DFT results

elementary step cyclo[C(CHC)CH(O)CHCCHCH]* + O* -> cyclo[C(CHC)CH(O)CHCCCH]* + OH* on the Ru(101̄1) surface by r2SCAN+rVV10//rev-vdW-DF2 (remark: not checked against measurements) -> ΔEr (each adsorbed species calculated separately) 0.57 eV